Computed values

[r2SCAN + T-matrix and Boltzmann transport] ZnInGaO₄ (indium gallium zinc oxide) (R3m), Au(Ga) center, ordered approximant, 1×10²⁶ neutral defects/m³ (remark: this method missed its lab check; the real, disordered material conducts heat much less well): κL ∥ c at 300 K = 13.4 W/m-K
[HSE06 on r2SCAN geometries] amorphous Ga-Zn mixed oxide with a molar Ga-to-Zn ratio of 2:1, Zn atom (bonded to 4 O; 3.87 Å from the defect) at interstitial H (charge -1; as H on metal; nearest metals Ga at 1.5 Å, Zn at 2.2 Å, Ga at 2.7 Å, Ga at 3.2 Å and Zn at 3.7 Å) (remark: such values missed their lab check; a learned potential made the glass; usually not the lowest form at this charge): C_Q(⁶⁷Zn) = 33.6 MHz